Calculated properties

OFR2 gives CsRb3Tl2In2Te4 (Pm, No. 6) a ΔHf of -0.7 eV atom⁻¹.
PBEsol predicts that Cs2LiAlCl6 (Fm-3m, No. 225) has a lowest q = 0 optical phonon frequency ν_opt (minus sign if imaginary) of 59.60 1/cm, a mean high-frequency relative permittivity of 3.135, an orientationally averaged refractive index in the long-wavelength limit of 1.771 and an extraordinary minus ordinary refractive index of 0.000.
WC gives K2Ca2BiAs (P4mm, No. 99) (remark: doubtful: it includes the strain energy of another functional's geometry) an alloy formation enthalpy from the P4/nmm parent compounds KCaAs and KCaBi of 12.48 meV atom⁻¹.
PBEsol gives InGaBi2O8 (P-1, No. 2) a bulk modulus B of 149 GPa.
PBEsol gives NbWMoC3 (Amm2, No. 38) a ΔHf of -0.2 eV atom⁻¹.
r2SCAN gives ordered Sr0.25Ca0.75O (Pm-3m, No. 221) (remark: without LO-TO splitting) a top zone-centre optical mode of 406 1/cm.
LDA predicts that LiYC (F-43m) has an electron band mass of 1.52 mₑ.
BEEF-vdW predicts that LaAu2Sn2 (P21/m, No. 11) (remark: doubtful) has a DOS near EF (about ±0.2 eV) of 0.414 states/eV per atom.
PBEsol+D4 gives RbMgH2F (P4/mmm, No. 123) (+2.25% uniaxial strain along [110]) a static dielectric constant κ of 9.
MACE-MPA-0 (machine-learned potential) predicts that Y4AgGa (P4/mmm, No. 123) has a ΔHf of -0.3 eV atom⁻¹.
LDA gives CaCsSCl (R3m, No. 160) (on the lattice of CaTlSCl) a calculated electronic band gap of 2.7 eV.
r2SCAN+rVV10 gives MnAlF5 (Immm) (+1.6% biaxial strain in the (100) plane) a total magnetic moment per atom of 0.7 Bohr magnetons per atom.
PBEsol gives Y2Ni2Te (P-6m2) a bulk modulus B of 86 GPa.
rev-vdW-DF2 predicts that MgYZn2In (F222, No. 22) has a DOS near EF (about ±0.4 eV) of 0.482 states/eV per atom.
r2SCAN gives Sc2BiAsO6 (R3m, No. 160) a calculated electronic band gap of 3.9 eV.
PBEsol gives Ag2ZnSiSe2S2 (C2, No. 5) an a of 8.078 Å, a b-axis length of 10.57 Å, a length of lattice vector c of 5.641 Å, a calculated density of 5.079 g cm⁻³, an average nearest-neighbour interatomic distance of 2.297 Å and a cell angle beta (conventional cell) of 133.8 deg.
optPBE-vdW predicts that In6NP4As (P3m1, No. 156) has an arithmetic mean of the Voigt and Reuss shear moduli of 26.94 GPa, a VRH Young's modulus of 70.09 GPa, a c11 of 97.08 GPa, a c12 of 41.17 GPa, a c13 of 34.09 GPa and a c33 of 115.4 GPa.
PBE0 gives BaFeSeO6 (P312, No. 149) (on the lattice of BaFeTeO6) (remark: doubtful) a maximum site-projected spin moment of 2.137 μ_B.
r2SCAN predicts that MoCu2 (P6/mmm) has a volume per atom of 13 Å^3/atom.
PBEsol gives Sn4BN3 (Pm-3m) a Poisson's ratio (Voigt–Reuss–Hill average) of 0.256, a longitudinal acoustic velocity (polycrystalline average) of 5.803 km/s, a polycrystalline shear wave velocity of 3.322 km/s and a Debye temperature from elastic constants of 458.2 K.
MACE-MPA-0 (machine-learned potential) predicts that Cu2ZrAs2 (P-3m1, No. 164) has a ΔHf of -0.5 eV atom⁻¹.
OFR2 gives PtAg3 (Pm-3m, No. 221) (remark: doubtful) a DOS near EF (about ±0.2 eV) of 0.277 states/eV per atom.
PBEsol predicts that MgY2SiO6 (R-3, No. 148) has a mean high-frequency relative permittivity of 4.227, an orientationally averaged refractive index in the long-wavelength limit of 2.056 and an extraordinary minus ordinary refractive index of -0.043.
PBEsol gives CsRb2TlCl4 (P2/m, No. 10) a ΔHf of -1.7 eV atom⁻¹.